[r²SCAN+rVV10] self-standing CeO2(111) film of 5 cationic layers derived from the bulk Fm-3m fluorite structure, with 1 × (O replaced by 2 Cl) on each face per 51 Å² cell (remark: not checked against measurements): surface stress f along the 7.67 Å cell axis (f > 0 for tension) = 0.02 N/m, τ_⊥ (surface stress normal to the 7.67 Å cell edge, tension positive) = 0.03 N/m, absolute off-diagonal component of the surface stress tensor, with one axis along the 7.67 Å cell edge = 0.00 N/m